Calculated properties

r2SCAN+rVV10 run on HgBe3Te4 [P63mc] finished: calculated band-gap energy = 1.32 eV
HSE06 run on SrSn₃Nb₈O₂₄ [P1] finished: calculated band-gap energy = 2.78 eV
HSE06 run on Mg4Ti3O10 [C2] finished: calculated band-gap energy = 4.85 eV
r²SCAN run on FeAlN [P4/nmm] finished: calculated band-gap energy = 0.00 eV
r²SCAN run on Ti₂MnFe₂Si [Cmcm] finished: calculated band-gap energy = 0.00 eV
HSE06 run on Zr2WO4(PO4)2 [Pbcn] finished: calculated band-gap energy = 5.29 eV
HSE06 run on NbS₂I₂ [C2/m] finished: calculated band-gap energy = 2.24 eV
HSE06 run on HgZn3S4 [Pmn21] finished: calculated band-gap energy = 2.41 eV
HSE06 run on CsNaSiAs₂ [Cmme] finished: calculated band-gap energy = 1.44 eV
HSE06 run on CsLa₂AgTe₄ [Cmcm] finished: calculated band-gap energy = 1.56 eV
r2SCAN+D4 run on GeS2 [P42/nmc] finished: calculated band-gap energy = 1.80 eV [lab value: GeS2 (phase not stated): band gap 3.4 eV]
r2SCAN+rVV10 run on Ag₂Mg₇GeTe₁₀ [P2] finished: calculated band-gap energy = 0.54 eV